## amorphous InGaZnO4 quenched at 3 K/ps, O atom (bonded to 1 In and 2 Ga; 3.15 Å from the defect) at an O vacancy (charge +2; the missing O was bonded to 2 Ga and 1 Zn; nearest metals Ga at 1.9 Å, Zn at 1.9 Å, Ga at 2.0 Å, Zn at 3.2 Å and Zn at 3.3 Å)
HSE06 on r2SCAN geometries results
remark: such values missed their lab check; a learned potential made the glass
NQCC C_Q for ¹⁷O: 6.05 MHz